1. gaseous InCl2(NH2), name: amidodichloroindium: G0W0@ωB97X-D3(BJ)//ωB97X-D3(BJ) BE of occupied level 1 (levels counted from the highest, degeneracies grouped) 10.4 eV
2. F_O defect in melt-quenched amorphous InGaZnO₄ (quench rate: 270 K/ps): HSE06 hybrid DFT (remark: a learned potential made the glass; not checked against measurements; a lower hop is often missed; one hop doesn't show how mobile it is) σ(Ea) over sites, lowest single hop of F, q = +1 0.58 eV